Calculations on neutral nickel on the indium site in NiAu₂In (P4/mmm, no. 123) (32-atom cell) with DFT-r2SCAN yield a near-Fermi-level density of states (DOS, window half-width ≈ 0.4 eV) of 0.500 states/eV per atom.

With DFT-PBEsol, we obtain for a chlorine-for-nitrogen substitution (site 1 of 4) in ZrTi₆N₇ (I4/mmm, no. 139) (7.14% Cl) a near-Fermi-level density of states (DOS, window half-width ≈ 0.4 eV) of 0.432 states/eV per atom.

With HISS, we obtain for a copper-for-titanium substitution in C15 TiCo₂ (Fd3̄m, no. 227) (1 in 8) a near-Fermi-level density of states (DOS, window half-width ≈ 0.4 eV) of 0.743 states/eV per atom.

With DFT-HSE06, we obtain for a copper-for-silver substitution in Y₂RuAgC (P4/mmm, no. 123) (1 in 6) a near-Fermi-level density of states (DOS, window half-width ≈ 0.4 eV) of 0.374 states/eV per atom.

With DFT-PBEsol, we obtain for a neutral copper vacancy defect in ScNi₄Cu (F4̄3m, no. 216) (24-atom cell) a near-Fermi-level density of states (DOS, window half-width ≈ 0.4 eV) of 0.961 states/eV per atom.

Calculations on IrRh₆Co₇ (P3m1, no. 156) with HISS (remark: doubtful: the cell isn't fully relaxed) yield a near-Fermi-level density of states (DOS, window half-width ≈ 0.4 eV) of 0.404 states/eV per atom, a spin polarization around the Fermi energy of -33.08 % and a largest on-site spin moment of 2.500 Bohr magnetons.

With optB88-vdW, we obtain for MgZr₃Ti₂ (P4/mmm, no. 123) a near-Fermi-level density of states (DOS, window half-width ≈ 0.4 eV) of 1.150 states/eV per atom.

With DFT-HSE06, we obtain for TiSiGe (Pm) (remark: doubtful: the average over energy may be far from the value at the Fermi level itself, and can even change the other way) a near-Fermi-level density of states (DOS, window half-width ≈ 0.4 eV) of 0.222 states/eV per atom.

With DFT-PBEsol, we obtain for neutral rhodium on the zinc site in Rh₂ZnB (P2₁/m, no. 11) (32-atom cell) a near-Fermi-level density of states (DOS, window half-width ≈ 0.4 eV) of 0.469 states/eV per atom.

Calculations on a (112̄0) slab of SrPdSb (P6₃/mmc, no. 194) (6.7 Å film) with BEEF-vdW yield a near-Fermi-level density of states (DOS, window half-width ≈ 0.4 eV) of 0.922 states/eV per atom.

Calculations on LaIr2Ge (I41/amd) with MS1 yield a near-Fermi-level density of states (DOS, window half-width ≈ 0.4 eV) of 0.415 states/eV per atom.

With DFT-r2SCAN, we obtain for a cesium-for-potassium substitution in KRuO₄ (potassium perruthenate) (I4₁/a, no. 88) (1 in 4) a near-Fermi-level density of states (DOS, window half-width ≈ 0.4 eV) of 0.398 states/eV per atom, a spin polarization around the Fermi energy of 80.68 %, a total spin moment per cell of 4 Bohr magnetons and a largest on-site spin moment of 0.446 Bohr magnetons.

With SOGGA, we obtain for HfNbCN (P3m1, no. 156) a near-Fermi-level density of states (DOS, window half-width ≈ 0.4 eV) of 0.324 states/eV per atom.

Calculations on a neutral gold vacancy defect (10-fold site) in Sr₂Au₆Ge₃ (P31m, no. 157) (33-atom cell) with DFT-PBEsol yield a near-Fermi-level density of states (DOS, window half-width ≈ 0.4 eV) of 0.400 states/eV per atom.

With AM05, we obtain for a gold-for-nickel substitution (next to 4 Fe, 4 Ni and 4 Pt) in MnFe₂Pt₂Ni₅ (P4/mmm, no. 123) (20% Au) a near-Fermi-level density of states (DOS, window half-width ≈ 0.4 eV) of 1.206 states/eV per atom, a spin polarization around the Fermi energy of -27.75 %, a total spin moment per cell of 11.45 Bohr magnetons and a largest on-site spin moment of 3.215 Bohr magnetons.

With OFR2, we obtain for Ba5Al5Sn (P-6m2) (remark: doubtful) a near-Fermi-level density of states (DOS, window half-width ≈ 0.4 eV) of 0.419 states/eV per atom.

With DFT-r2SCAN, we obtain for a neutral Zn vacancy (11-fold site) in Ir2AuZn4 (Cmmm) (28-atom cell) a near-Fermi-level density of states (DOS, window half-width ≈ 0.4 eV) of 0.362 states/eV per atom.

With DFT-HSE06, we obtain for a neutral platinum vacancy defect in PtAs (P3̄m1, no. 164) (36-atom cell) a near-Fermi-level density of states (DOS, window half-width ≈ 0.4 eV) of 0.348 states/eV per atom.

Calculations on a neutral carbon vacancy defect (site 3 of 3) in ordered Hf₀.₂Zr₀.₈C (C2/m, no. 12) (30-atom cell) with DFT-PBEsol yield a near-Fermi-level density of states (DOS, window half-width ≈ 0.4 eV) of 0.171 states/eV per atom.

With r²SCAN+SOC, we obtain for an antimony-for-tellurium substitution in CuCo₂Te₄ (I4₁/amd, no. 141) (1 in 16) a near-Fermi-level density of states (DOS, window half-width ≈ 0.4 eV) of 0.350 states/eV per atom.

With DFT-HSE06, we obtain for WMnFeAl (F-43m) a near-Fermi-level density of states (DOS, window half-width ≈ 0.4 eV) of 0.086 states/eV per atom.

With DFT-PBEsol, we obtain for a lead-for-silicon substitution in TiSi₂ (titanium disilicide) (P3₂12, no. 153) (1 in 18) a near-Fermi-level density of states (DOS, window half-width ≈ 0.4 eV) of 0.428 states/eV per atom.

Calculations on Y₂Ni₄GeAs₃ (P4̄m2, no. 115) with DFT-HSE06 yield a near-Fermi-level density of states (DOS, window half-width ≈ 0.4 eV) of 0.351 states/eV per atom, a Voigt–Reuss–Hill shear modulus of 44.66 GPa, a Hill Young's modulus EH of 120.6 GPa, an elastic constant C11 of 185.1 GPa, an elastic constant C12 of 101.5 GPa and an elastic constant C13 of 112.3 GPa.

With DFT-r2SCAN, we obtain for RhCu₈ (I4/mmm, no. 139) a near-Fermi-level density of states (DOS, window half-width ≈ 0.4 eV) of 0.443 states/eV per atom.